Compound & Space group & Case & Functional & Surface energy [J/m²] \\
\hline
6H-barium ruthenate (0001) surface & P6_3/mmc, no. 194 & top layer a half-occupied layer of Ru, then 3 O & r²SCAN & 1.29 \\
Sc2AuGa2 (100) surface & P4/mbm, no. 127 & top layer a half-occupied layer of Au, then Ga & r²SCAN & 1.60 \\
TaPt2 (001) surface & Cmcm, no. 63 & top layer TaPt2, then TaPt2 & r²SCAN & 1.96 \\
barium hexafluorostannate (11-20) surface & R-3, no. 148 & top layer F, then F, F and BaSn & r²SCAN & 0.29 \\
thallium zinc phosphate (101) surface & P2_1, no. 4 & top layer O, then Tl2O & r²SCAN & 0.37 \\
Y11Ni4In9 (010) surface & Cmmm, no. 65 & top layer 2 In, then 2 Y & r²SCAN & 1.26 \\
orthorhombic calcium ferrate(IV) & - & (100) facet, top layer 2 O, then Ca & r²SCAN & 1.00 \\
GdCoSi & P4/nmm & (001) surface, ending in Gd over Si & r²SCAN & 0.69 \\
Ni3Fe4(PO4)6 & P-1 & (01-1) surface, ending in O (out of NiO2) over NiO (out of NiO2) and PO2 & r2SCAN+U & 0.84 \\
CaGa4 & I4/mmm & (101) surface, ending in half a plane of Ca over Ga & r²SCAN & 0.73 \\
CrB-type ScGa (110) surface & - & top layer Sc, then Ga & r²SCAN & 1.71 \\
Gd(SO4)(OH) & P21/c & (10-1) surface, ending in O (out of O4H2) over O (out of GdO), S, O, Gd (out of GdO), O, O3H2 (out of O4H2) and O & r²SCAN & 0.55 \\
Fe6Si & R-3m & (10-11) surface, ending in half a plane of Si over Fe & r²SCAN & 2.62 \\
Ta2AuAl (112) surface & I4/mmm, no. 139 & top layer Ta2AuAl, then Ta2AuAl & r²SCAN & 2.19 \\
Co2TaGa & Fm-3m & (100) surface, ending in half a plane of Co over TaGa & r²SCAN & 3.06 \\
Al12Si (310) surface & Im-3, no. 204 & top layer Al, then 2 Al, Al and 2 Al & r²SCAN & 0.88 \\
KCuUS3 (100) surface & Cmcm, no. 63 & top layer KCuUS3, then KCuUS3 & r²SCAN & 0.76 \\
MoAl5 (10-10) surface & P321, no. 150 & top layer Mo3Al17, then Mo4Al16 & r²SCAN & 1.76 \\
rubidium tetrafluoroberyllate (001) surface & Pnma, no. 62 & top layer Rb, then 2 F & r²SCAN & 0.27 \\
LaCo2As2 (103) surface & I4/mmm, no. 139 & top layer Co, then As & r²SCAN & 0.82 \\
stibivanite-2O (VSb2O5) & - & (001) facet, top layer a half-occupied layer of O, then a half-occupied layer of Sb, a half-occupied layer of V, a half-occupied layer of O, a half-occupied layer of O, O, a half-occupied layer of O, a half-occupied layer of V, a half-occupied layer of Sb, 2 Sb, V, 2 O, a half-occupied layer of O and 4 O & r2SCAN+U & 0.13 \\
HfVGe (101) surface & I4/mmm, no. 139 & top layer a half-occupied layer of V, then Hf & r²SCAN & 2.61 \\
YIrGe2 (100) surface & Immm, no. 71 & top layer YIrGe2, then YIrGe2 & r²SCAN & 1.53 \\
CaP7 (001) surface & P2_1/c, no. 14 & top layer CaP, then 2 P & r²SCAN & 0.73 \\
Tl2Fe3S4 (110) surface & Ibam, no. 72 & top layer Fe, then 2 S, Tl and Fe & r²SCAN & 0.60 \\
Sc3RhC4 & Immm & (112) surface, ending in C over Sc & r²SCAN & 1.54 \\
Sc6GeTe3Se2 (131) surface & C2/m, no. 12 & top layer Sc, then Sc4GeTe3Se2 & r²SCAN & 0.52 \\
ZrTaSb (001) surface & I4/mmm, no. 139 & top layer Zr, then Sb & r²SCAN & 1.01 \\
Sr4As2O (103) surface & I4/mmm, no. 139 & top layer a half-occupied layer of Sr, then As & r2SCAN+rVV10 & 0.87 \\
BaSn (110) surface & Cmcm, no. 63 & top layer Ba, then Sn & r²SCAN & 0.70 \\
CdI2-type palladium ditelluride (0001) surface & - & top layer Te, then Pd & r2SCAN+rVV10 & 0.36 \\
Ba2Gd(BO3)2Cl (001) surface & P2_1/m, no. 11 & top layer Ba, then Cl & r²SCAN & 0.38 \\